First-principles data

formula, system, functional, remark, ΔE_ads (negative means binding) [eV]
"CO2 adsorbed on hydroxylated m-HfO2(-111), 2.3 terminal + 2.3 bridging OH nm⁻²", "not dissociated, surface concentration 0.76E14 cm-2", r²SCAN+rVV10, "not checked against measurements; at best metastable, as a reacted form is lower in r2SCAN+rVV10", -1.07